Relaxed structures from a DFT study of Zn on Al's site at the Sb core of the 30° Shockley partial in AlSb (F-43m)

They can include metastable forms and reference structures, such as a clean host or a free molecule. Learned potentials proposed many of the starting structures, and made any amorphous part.

The defect in the dipole's cell (Al287Sb288Zn, charge -1), relaxed in r2SCAN:
576
Lattice="23.3494 -21.4254 1.0394 22.1577 21.4254 -0.9375 0 0 17.4789" pbc="T T T"
Sb 13.61 10.249 -0.399
Al 16.152 11.131 -0.262
Al 31.294 11.146 -0.33
Sb 18.729 6.684 -0.211
Sb 26.309 6.67 -0.178
Al 21.258 7.564 -0.176
Al 28.824 7.557 -0.238
Sb 21.229 10.238 -0.19
Sb 28.79 10.228 -0.241
Al 23.754 11.125 -0.185
Sb 16.183 13.813 -0.234
Al 18.723 14.699 -0.156
Al 26.274 14.693 -0.179
Sb 23.869 3.107 -0.091
Al 18.796 4.012 -0.139
Al 26.383 3.998 -0.118
Sb 23.756 13.798 -0.146
Sb 18.793 17.375 -0.063
Sb 26.303 17.362 -0.096
Al 23.998 0.435 0.04
Al 16.576 0.456 0.041
Al 21.333 18.283 -0.035
Sb 14.13 -0.488 0.125
Al 14.135 -3.168 0.293
Al 29.269 -3.116 0.254
Sb 31.911 -7.559 0.423
Sb 34.464 -3.907 0.417
Al 11.684 -6.864 0.494
Al 34.443 -6.612 0.524
Sb 11.71 -4.239 0.504
Sb 9.135 -7.627 0.643
Al 6.641 -3.121 0.767
Al 37.026 -3.064 0.911
Sb 6.719 -0.457 0.963
Al 4.279 0.466 1.038
Sb 44.902 -0.462 1.168
Al 42.404 0.446 1.233
Sb 4.627 3.131 1.328
Sb 37.193 -0.404 1.367
Al 7.205 3.995 1.442
Sb 7.24 6.685 1.5
Al 37.58 4.08 1.616
Sb 37.621 6.742 1.655
Al 9.788 7.547 1.706
Sb 12.435 3.063 1.835
Sb 35.072 3.259 1.809
Al 32.586 7.622 1.804
Sb 32.567 10.281 1.83
Al 12.343 11.174 1.762
Sb 14.909 6.681 1.869
Sb 30.094 6.68 1.938
Sb 17.43 10.247 1.936
Sb 10.406 -0.634 1.997
Al 14.954 4 1.951
Al 30.158 4.004 2.004
Sb 22.525 6.673 2.017
Al 17.444 7.568 1.96
Al 25.046 7.559 2.007
Sb 25.014 10.232 1.996
Al 19.963 11.131 1.993
Al 27.532 11.121 1.952
Sb 19.98 13.808 2.032
Sb 27.526 13.791 1.987
Al 22.508 14.701 2.05
Sb 32.74 -0.451 2.12
Sb 20.074 3.115 2.069
Sb 27.652 3.108 2.07
Al 22.595 4 2.082
Sb 22.565 17.376 2.142
Al 25.092 18.288 2.117
Sb 25.301 -0.458 2.22
Al 12.801 0.42 2.233
Al 20.235 0.447 2.244
Al 27.812 0.436 2.181
Sb 17.729 -0.448 2.291
Sb 20.404 -18.298 2.396
Al 22.927 -17.395 2.362
Sb 22.996 -14.717 2.443
Al 22.99 -6.688 2.449
Sb 22.927 -4.015 2.375
Al 17.872 -3.121 2.402
Al 25.449 -3.128 2.381
Al 17.974 -13.805 2.506
Al 25.527 -13.829 2.457
Sb 17.977 -11.135 2.532
Sb 25.548 -11.149 2.485
Al 28.081 -10.261 2.533
Al 20.494 -10.249 2.484
Sb 20.47 -7.575 2.465
Sb 28.072 -7.582 2.502
Al 15.417 -6.703 2.547
Sb 15.372 -4.029 2.496
Sb 30.564 -4.009 2.481
Al 33.09 -3.075 2.533
Al 30.605 -6.687 2.583
Al 10.4 -3.238 2.6
Al 35.055 0.72 2.619
Sb 33.166 -11.178 2.691
Al 12.935 -10.285 2.674
Sb 12.919 -7.624 2.707
Sb 35.716 -7.553 2.741
Al 7.875 -6.729 2.84
Sb 7.886 -4.071 2.904
Al 38.266 -6.699 2.98
Zn 8.159 0.472 3.003
Sb 38.326 -4.02 3.07
Al 40.889 -3.142 3.17
Sb 3.093 -0.457 3.239
Al 0.602 0.453 3.301
Sb 41.152 -0.473 3.399
Al 38.656 0.4 3.503
Sb 8.509 3.05 3.589
Sb 38.804 3.102 3.75
Al 11.042 3.916 3.936
Sb 11.081 6.622 3.917
Al 36.367 7.611 3.86
Al 33.869 4.18 4.005
Sb 33.829 6.819 3.995
Al 13.607 7.559 4.029
Sb 13.614 10.255 3.972
Al 31.309 11.146 4.035
Al 28.832 7.57 4.128
Sb 28.798 10.241 4.125
Al 16.152 11.141 4.109
Sb 16.175 13.824 4.141
Sb 16.25 3.114 4.177
Sb 31.425 3.108 4.176
Al 18.784 4 4.235
Al 26.385 3.999 4.248
Sb 18.722 6.676 4.16
Sb 26.318 6.673 4.189
Al 21.252 7.561 4.195
Sb 21.23 10.237 4.179
Al 23.756 11.128 4.184
Sb 23.768 13.804 4.222
Al 18.716 14.702 4.219
Al 26.29 14.703 4.187
Al 31.52 0.412 4.329
Sb 23.873 3.109 4.275
Sb 18.774 17.378 4.32
Sb 26.349 17.378 4.27
Al 21.313 18.282 4.339
Sb 21.535 -0.453 4.417
Sb 29.019 -0.46 4.412
Al 16.397 0.449 4.443
Al 24.038 0.439 4.396
Sb 24.173 -18.292 4.54
Al 19.149 -17.401 4.598
Al 26.717 -17.398 4.556
Sb 26.787 -14.716 4.644
Al 21.736 -13.825 4.636
Sb 24.258 -7.581 4.643
Sb 19.148 -4.018 4.583
Sb 26.729 -4.022 4.589
Al 21.658 -3.125 4.551
Al 29.255 -3.122 4.631
Sb 13.872 -0.468 4.553
Sb 19.216 -14.72 4.673
Al 29.327 -13.826 4.713
Sb 21.752 -11.146 4.666
Sb 29.36 -11.141 4.732
Al 16.72 -10.253 4.729
Al 24.277 -10.258 4.665
Sb 16.696 -7.584 4.716
Al 19.207 -6.69 4.652
Al 26.787 -6.697 4.672
Al 14.089 -3.136 4.671
Sb 14.214 -11.159 4.826
Sb 31.916 -7.555 4.792
Sb 34.483 -3.905 4.781
Al 31.9 -10.251 4.85
Al 11.622 -6.684 4.872
Al 34.451 -6.611 4.891
Sb 11.581 -3.991 4.877
Sb 9.128 -7.614 5.006
Al 6.71 -3.116 5.14
Sb 6.987 -0.453 5.214
Al 35.116 0.719 5.233
Al 37.067 -3.098 5.259
Al 4.477 0.439 5.385
Sb 44.824 -0.461 5.561
Al 42.327 0.449 5.639
Sb 37.43 -0.471 5.715
Sb 4.653 3.122 5.684
Al 7.217 4.008 5.728
Sb 7.248 6.691 5.863
Al 37.607 4.082 5.955
Sb 37.63 6.743 6.024
Sb 35.117 3.235 6.133
Al 9.795 7.549 6.062
Al 12.343 11.177 6.131
Sb 12.39 3.052 6.21
Sb 14.896 6.664 6.242
Al 32.58 7.631 6.206
Sb 32.565 10.288 6.212
Al 14.933 3.977 6.33
Al 30.147 4.009 6.341
Sb 30.088 6.685 6.307
Al 17.434 7.558 6.329
Sb 17.426 10.238 6.303
Al 27.531 11.113 6.322
Sb 20.079 3.115 6.435
Sb 27.643 3.109 6.44
Al 22.6 3.999 6.45
Sb 22.528 6.672 6.385
Al 25.048 7.557 6.373
Sb 25.012 10.229 6.365
Al 19.961 11.125 6.361
Sb 19.982 13.802 6.397
Sb 27.517 13.782 6.361
Al 22.511 14.699 6.414
Sb 32.96 -0.391 6.472
Sb 22.571 17.375 6.501
Al 25.096 18.29 6.467
Sb 17.757 -0.455 6.59
Sb 25.27 -0.461 6.611
Al 20.256 0.446 6.576
Al 27.769 0.436 6.582
Al 22.915 -17.393 6.733
Sb 20.388 -18.297 6.771
Sb 22.99 -14.715 6.814
Al 25.52 -13.82 6.825
Sb 20.468 -7.575 6.841
Al 22.988 -6.691 6.823
Sb 15.376 -4.037 6.835
Sb 22.924 -4.017 6.751
Sb 30.589 -3.987 6.845
Al 17.875 -3.126 6.756
Al 25.443 -3.131 6.755
Al 12.652 0.431 6.795
Al 17.981 -13.803 6.873
Sb 17.979 -11.133 6.906
Sb 25.549 -11.141 6.854
Al 28.083 -10.252 6.905
Al 20.496 -10.248 6.857
Sb 28.081 -7.571 6.871
Al 15.423 -6.709 6.902
Al 33.121 -3.04 6.89
Al 12.935 -10.288 7.008
Sb 12.922 -7.628 6.999
Al 30.617 -6.671 6.95
Sb 33.168 -11.177 7.06
Sb 35.712 -7.551 7.115
Al 7.87 -6.761 7.218
Al 10.37 -3.272 7.185
Sb 7.861 -4.104 7.306
Al 38.259 -6.694 7.362
Sb 38.306 -4.013 7.469
Sb 3.121 -0.451 7.531
Al 7.968 0.47 7.537
Al 40.868 -3.132 7.553
Al 0.628 0.457 7.62
Sb 10.354 -0.655 7.805
Sb 41.058 -0.456 7.821
Al 38.553 0.475 7.964
Sb 8.454 3.103 7.956
Sb 38.787 3.149 8.135
Al 36.364 7.617 8.226
Al 11.043 3.917 8.322
Al 33.868 4.057 8.347
Sb 11.062 6.621 8.289
Sb 13.61 10.249 8.34
Sb 33.854 6.729 8.353
Al 13.599 7.552 8.398
Al 31.295 11.141 8.409
Sb 16.272 3.114 8.543
Sb 31.391 3.135 8.534
Sb 18.728 6.684 8.528
Al 28.825 7.556 8.501
Sb 21.23 10.238 8.549
Sb 28.79 10.227 8.497
Al 16.152 11.131 8.477
Sb 16.182 13.813 8.506
Al 31.606 0.472 8.615
Sb 23.869 3.106 8.648
Al 18.795 4.011 8.6
Al 26.383 3.997 8.621
Sb 26.309 6.669 8.561
Al 21.257 7.564 8.564
Al 23.755 11.125 8.554
Sb 23.757 13.8 8.593
Al 18.723 14.699 8.584
Al 26.276 14.692 8.559
Sb 26.3 17.366 8.642
Sb 29.098 -0.45 8.745
Sb 18.791 17.375 8.677
Al 21.331 18.283 8.703
Sb 21.488 -0.452 8.797
Al 23.998 0.435 8.779
Al 16.565 0.456 8.783
Sb 24.179 -18.291 8.9
Al 26.722 -17.394 8.904
Al 21.644 -3.124 8.922
Sb 14.109 -0.487 8.866
Al 19.148 -17.395 8.976
Sb 19.215 -14.716 9.046
Sb 26.788 -14.714 9.005
Al 21.735 -13.823 9.008
Sb 21.756 -11.145 9.037
Al 24.28 -10.255 9.036
Sb 24.265 -7.578 9.013
Al 19.194 -6.688 9.023
Al 26.793 -6.69 9.041
Sb 19.131 -4.014 8.955
Sb 26.74 -4.014 8.956
Al 14.138 -3.168 9.034
Al 29.269 -3.116 8.993
Al 29.329 -13.832 9.077
Sb 29.359 -11.146 9.102
Al 16.708 -10.254 9.099
Sb 16.68 -7.582 9.089
Sb 14.191 -11.138 9.194
Al 31.899 -10.255 9.219
Sb 31.911 -7.558 9.163
Al 11.684 -6.864 9.235
Sb 11.708 -4.235 9.24
Sb 34.463 -3.907 9.156
Al 34.443 -6.612 9.264
Sb 9.136 -7.632 9.379
Al 6.648 -3.148 9.508
Al 37.025 -3.064 9.65
Sb 6.698 -0.458 9.679
Al 4.248 0.48 9.786
Sb 44.896 -0.461 9.908
Al 42.399 0.447 9.974
Sb 37.192 -0.404 10.105
Sb 4.61 3.139 10.063
Al 7.182 4.004 10.136
Sb 7.237 6.688 10.24
Al 37.58 4.079 10.355
Sb 37.621 6.741 10.394
Al 9.789 7.544 10.442
Sb 35.072 3.259 10.549
Al 32.587 7.619 10.543
Al 12.342 11.171 10.501
Sb 12.435 3.071 10.565
Sb 14.908 6.681 10.608
Sb 32.569 10.278 10.569
Sb 10.431 -0.67 10.73
Al 14.962 4.001 10.691
Al 30.158 4.003 10.743
Sb 30.094 6.679 10.677
Al 17.444 7.567 10.699
Al 25.046 7.558 10.746
Sb 17.428 10.246 10.675
Sb 25.013 10.23 10.735
Al 19.962 11.13 10.732
Al 27.532 11.116 10.691
Sb 27.522 13.786 10.726
Sb 20.074 3.114 10.807
Sb 27.652 3.108 10.809
Al 22.596 3.999 10.821
Sb 22.525 6.672 10.757
Sb 19.978 13.807 10.771
Al 22.507 14.699 10.789
Sb 32.74 -0.452 10.859
Al 27.812 0.436 10.92
Sb 22.561 17.375 10.882
Al 25.087 18.282 10.857
Sb 25.302 -0.458 10.958
Sb 17.728 -0.45 11.028
Al 12.816 0.443 10.989
Al 20.234 0.446 10.982
Sb 20.402 -18.298 11.136
Al 22.925 -17.393 11.099
Sb 22.928 -4.015 11.114
Al 17.874 -3.123 11.141
Al 25.449 -3.128 11.12
Sb 22.994 -14.716 11.183
Al 17.974 -13.806 11.245
Al 25.524 -13.827 11.194
Sb 25.547 -11.148 11.225
Al 20.495 -10.25 11.223
Sb 20.471 -7.576 11.204
Sb 28.071 -7.581 11.243
Al 22.99 -6.689 11.188
Sb 15.375 -4.031 11.234
Sb 30.563 -4.009 11.221
Sb 17.978 -11.136 11.271
Al 28.079 -10.259 11.275
Al 15.419 -6.706 11.286
Al 30.604 -6.687 11.323
Al 33.09 -3.075 11.273
Sb 33.164 -11.181 11.431
Al 12.936 -10.288 11.411
Sb 12.921 -7.626 11.445
Al 10.399 -3.283 11.355
Al 35.054 0.72 11.358
Sb 35.714 -7.556 11.481
Al 7.876 -6.755 11.579
Sb 7.885 -4.093 11.644
Al 38.264 -6.701 11.72
Al 8.158 0.452 11.748
Sb 38.323 -4.021 11.81
Al 40.886 -3.143 11.909
Sb 3.08 -0.461 11.981
Al 0.588 0.455 12.043
Sb 41.147 -0.473 12.138
Al 38.651 0.4 12.242
Sb 8.499 3.08 12.312
Sb 38.802 3.101 12.49
Al 36.368 7.609 12.599
Al 11.077 3.904 12.688
Al 33.868 4.179 12.745
Sb 11.072 6.612 12.659
Sb 33.829 6.818 12.735
Sb 13.61 10.247 12.712
Al 13.605 7.55 12.77
Al 16.149 11.136 12.849
Al 31.31 11.14 12.774
Sb 16.253 3.112 12.918
Sb 31.425 3.108 12.916
Sb 18.722 6.675 12.899
Sb 26.319 6.673 12.928
Al 21.252 7.561 12.935
Al 28.833 7.569 12.867
Sb 21.23 10.236 12.918
Sb 28.798 10.24 12.865
Al 23.756 11.127 12.924
Sb 16.172 13.82 12.88
Al 26.291 14.699 12.929
Sb 23.874 3.109 13.014
Al 18.787 4 12.974
Al 26.385 3.999 12.988
Sb 23.768 13.804 12.962
Al 18.713 14.699 12.959
Sb 26.344 17.376 13.011
Al 24.04 0.439 13.134
Al 31.519 0.412 13.069
Sb 18.771 17.376 13.058
Al 21.308 18.281 13.08
Sb 21.537 -0.454 13.153
Sb 29.018 -0.459 13.151
Al 16.403 0.447 13.181
Sb 24.167 -18.291 13.28
Al 19.147 -17.4 13.338
Al 26.708 -17.392 13.298
Sb 19.15 -4.019 13.322
Sb 26.728 -4.021 13.329
Al 21.659 -3.125 13.29
Sb 13.876 -0.47 13.299
Sb 19.215 -14.72 13.413
Sb 26.783 -14.713 13.385
Al 21.734 -13.825 13.376
Sb 21.751 -11.146 13.406
Al 24.276 -10.257 13.406
Sb 24.258 -7.581 13.383
Al 19.208 -6.691 13.39
Al 26.786 -6.696 13.413
Al 14.095 -3.14 13.409
Al 29.254 -3.122 13.371
Al 29.324 -13.829 13.456
Sb 29.359 -11.144 13.472
Al 16.721 -10.255 13.467
Sb 16.698 -7.586 13.455
Sb 31.915 -7.558 13.532
Sb 34.482 -3.907 13.521
Sb 14.215 -11.161 13.564
Al 31.9 -10.254 13.591
Al 11.626 -6.694 13.613
Al 34.45 -6.613 13.63
Sb 11.588 -3.999 13.629
Sb 9.131 -7.62 13.749
Al 6.714 -3.155 13.879
Al 37.066 -3.099 13.999
Sb 6.98 -0.476 13.987
Al 35.114 0.719 13.972
Al 4.45 0.446 14.122
Sb 44.814 -0.462 14.301
Al 42.319 0.449 14.378
Sb 4.643 3.122 14.426
Sb 37.428 -0.472 14.455
Al 7.205 3.992 14.505
Sb 7.249 6.679 14.599
Al 37.606 4.082 14.695
Sb 37.629 6.743 14.764
Al 9.795 7.542 14.81
Sb 35.116 3.235 14.873
Al 32.58 7.631 14.947
Al 12.342 11.173 14.871
Sb 12.397 3.044 14.963
Sb 14.896 6.662 14.983
Sb 30.088 6.685 15.047
Sb 17.425 10.237 15.042
Sb 32.565 10.288 14.954
Al 14.939 3.976 15.072
Al 30.147 4.009 15.081
Sb 22.528 6.672 15.124
Al 17.434 7.557 15.069
Al 25.049 7.557 15.112
Sb 25.012 10.228 15.104
Al 19.96 11.124 15.1
Al 27.531 11.113 15.062
Sb 19.981 13.801 15.136
Sb 27.518 13.781 15.103
Sb 32.959 -0.391 15.212
Sb 20.081 3.115 15.175
Sb 27.643 3.109 15.179
Al 22.601 4 15.189
Al 22.51 14.698 15.154
Sb 22.569 17.373 15.239
Al 25.094 18.288 15.214
Sb 17.765 -0.456 15.327
Al 20.261 0.446 15.312
Al 27.769 0.436 15.322
Sb 25.269 -0.461 15.351
Sb 20.386 -18.296 15.511
Al 22.913 -17.393 15.476
Sb 22.923 -4.017 15.491
Al 17.877 -3.127 15.494
Al 25.443 -3.13 15.495
Al 12.656 0.42 15.545
Sb 22.989 -14.715 15.554
Al 17.98 -13.803 15.613
Al 25.518 -13.82 15.569
Sb 17.979 -11.133 15.646
Sb 25.548 -11.141 15.594
Al 28.082 -10.253 15.645
Al 20.495 -10.248 15.597
Sb 20.468 -7.575 15.581
Sb 28.081 -7.571 15.61
Al 15.425 -6.711 15.64
Al 22.987 -6.69 15.563
Sb 15.379 -4.039 15.575
Sb 30.588 -3.988 15.584
Al 33.121 -3.041 15.629
Al 12.936 -10.292 15.747
Sb 12.925 -7.633 15.74
Al 30.617 -6.671 15.69
Sb 33.166 -11.183 15.799
Sb 35.71 -7.554 15.854
Al 10.373 -3.271 15.933
Al 7.871 -6.762 15.958
Al 38.258 -6.696 16.102
Sb 7.865 -4.107 16.054
Sb 38.305 -4.014 16.208
Al 40.867 -3.133 16.293
Sb 3.118 -0.454 16.271
Al 7.989 0.463 16.32
Al 0.626 0.456 16.354
Sb 10.373 -0.662 16.561
Sb 41.056 -0.456 16.562
Al 38.552 0.475 16.704
Sb 8.459 3.099 16.715
Sb 38.787 3.149 16.875
Sb 11.063 6.618 17.034
Al 36.363 7.618 16.967
Al 11.049 3.912 17.077
Al 33.867 4.058 17.087
Sb 33.853 6.73 17.093
Al 13.599 7.552 17.141
Sb 16.275 3.114 17.285
Sb 31.39 3.135 17.273
Al 31.606 0.473 17.355
Sb 21.488 -0.452 17.537
Sb 29.097 -0.45 17.485
Sb 24.181 -18.292 17.64
Al 19.148 -17.395 17.717
Al 26.725 -17.398 17.663
Sb 26.789 -14.717 17.745
Al 21.735 -13.823 17.749
Sb 19.13 -4.013 17.695
Sb 26.74 -4.014 17.696
Al 21.643 -3.123 17.662
Sb 19.215 -14.716 17.786
Al 29.332 -13.838 17.821
Sb 29.36 -11.15 17.838
Sb 21.755 -11.145 17.777
Al 16.708 -10.253 17.839
Al 24.28 -10.255 17.777
Sb 16.679 -7.581 17.83
Sb 24.265 -7.578 17.752
Al 19.193 -6.687 17.763
Al 26.793 -6.69 17.78
Sb 14.191 -11.138 17.935
Al 31.899 -10.256 17.959
